Simulation summary

compound; case; method; shortest nonbonded distance from adsorbate In to surface H [Å]
InMe3 adsorbed on diamond(111), with one H on each top C atom; coverage 1.14 × 10¹⁴ cm⁻², molecular state; r2SCAN+rVV10; 2.54